{"formula": "titanium mononitride (TiN)", "sg": "Fm-3m", "case": "open step along [11-2] on the Ti-terminated (111) surface, unreconstructed, one layer high, from the vicinal (7 11 9) surface with terraces 13.4 Å wide, lowest-energy edge termination in PBEsol at midway chemical potentials, whose least coordinated atom is Ti with 3 neighbours, with 1 more N atom per period than the crystal and its terraces would have", "xc": "LDA on rescaled PBEsol geometries", "remark": "the same calculation in r2SCAN+rVV10 missed its lab check; the unreconstructed terrace may be unstable against steps", "step-edge formation energy per repeat (Δμ at the centre of the window between the elemental limits) [meV]": -1009, "step formation energy β per unit length (chemical potentials halfway between the elemental limits) [meV/Å]": -197.0, "step energy per repeat unit under Ti-rich conditions (Δμ_Ti = 0 relative to elemental Ti) [meV]": 1169, "step energy per repeat unit under N-rich conditions (Δμ_N = 0 relative to elemental N) [meV]": -3187}